compound, space group, functional, remark, energy of mixing from VFe2Sn3 and VFe2Pb3 in the Cmmm structure [meV/atom]
VFe2Sn2Pb, "Cmmm, No. 65", GAM, doubtful: it includes the strain energy of another functional's geometry, -7.549